Simulation summary

Calculations on heavily doped Si (Fd-3m) with Be substituting for 0.781% of the host atoms (3.9×10²⁰ cm⁻³) (periodic array of neutral dopants, at the undoped r2SCAN lattice, no spin-orbit coupling) with DFT-r2SCAN (remark: not checked against measurements) yield an E_V(doped) − E_V(undoped) with the host cores aligned of 0.144 eV, an unfolded spectral weight of the valence band maximum of 87 %, a beryllium character of the valence band edge of 4.5 %, a doping-induced conduction band edge shift (aligned at the host cores) of 0.049 eV, a spectral weight retained by the conduction band edge of 99 % and a Be contribution to the conduction band minimum of 0.2 %.
Calculations on an N atom (bonded to 2 C and W, and to Al of the surface) of intact adsorbed W(NtBu)2(NMe2)2 on amorphous Al2O3 with 7.2 OH per nm² (coverage 0.45 per nm²) with r2SCAN on r2SCAN+rVV10 geometries (remark: one small patch, and a learned potential made the glass; the surface is metastable, as it has a lower form; at best metastable, as a reacted form is lower) yield a Q_Bader of N (ground state) of -1.36 e, a Bader charge of N with the core hole (hole charge included) of -1.25 e and an extra electrons in the adsorbate's Bader volumes with the core hole relative to the ground state (overestimate of charge transfer) of 0.13.
Calculations on V_O–C_O in monoclinic Ga2O3 (on the O site with 3 Ga neighbours at a mean 1.91 Å and the O site with 4 Ga neighbours at a mean 2.01 Å, net spin 1 μB at charge +1 and 0 μB at charge 0, in a metastable form at charge +1) with HISS (remark: one charge is never the lowest (negative U); the host also self-traps holes; such values missed their lab check) yield a PL band width W(0 K) for hole capture by the 0 state of 0.53 eV.
With optB86b-vdW, we obtain for a 4-layer GaSe stack in AbbA BccB CaaC BccB stacking order (sites lettered from the bottom, anions in capitals) (remark: not checked against measurements; sensitive to the choice of valence shells) a binding energy per interface between layers of 18.74 meV/Å².
With DFT-r2SCAN, we obtain for Zr substituting for Ru at the Σ3 (111)[1-10] symmetric tilt grain boundary in CsCl-type RuAl (one solute atom per 0.62 nm²) (remark: not checked against measurements; the fracture surfaces are metastable) a Rice-Wang change in work of separation per solute atom, solute at its most stable site on either fracture surface (negative if embrittling) of -1.46 eV, an areal change in separation energy caused by the solute, for the most favorable site on either fracture surface of -0.38 J m-2 and a fracture-surface segregation energy, lowest over the sites of both surfaces, relative to substitutional solute in bulk RuAl (negative = attractive) of -1.71 eV.
With HSE06 on r2SCAN geometries, we obtain for an O atom (bonded to 3 In; to 4 In without the defect; 2.44 Å from the defect) at interstitial H (charge -1; as a hydroxyl; nearest metals In at 2.4 Å, In at 2.5 Å, In at 2.6 Å, Zn at 2.6 Å and In at 2.9 Å) in amorphous In-Zn mixed oxide with a molar In-to-Zn ratio of 2:1 (remark: such values missed their lab check; a learned potential made the glass; the structure isn't a minimum in HSE06; it may ionize in a larger cell; metals trap two of the electrons, and in HSE06 such forms are almost never as stable as charge +1; includes a lasting rearrangement of the glass) a C_Q(¹⁷O) of 4.87 MHz.
Calculations on interstitial O near the interface of amorphous HfO2 on amorphous InGaZnO4 (5.5 Å into the amorphous HfO2 from interface 2, bonded to 2 Hf + 1 O at charge +2, bonded to 3 Hf at charge -2) with DFT-HSE06 (remark: one site in one model; shallow levels aren't counted; the defect moves or rebonds away from this site) yield a thermodynamically stable charge state with E_F at the valence band maximum of amorphous InGaZnO4 of 2 e and a thermodynamically stable charge state for E_F at the a-InGaZnO4 CBM of -2 e.
Calculations on the reaction Ni(dmap)2* + H* → Ni(dmap)* + Hdmap* on Ni/Si-terminated NiSi(010) (axes b < a < c) (Hdmap: 1-dimethylamino-2-propanol, dmap: 1-dimethylamino-2-propoxide) with rev-vdW-DF2 (remark: this method puts whole depositions too far uphill) yield a ΔE_r (each adsorbed species calculated separately) of -0.87 eV.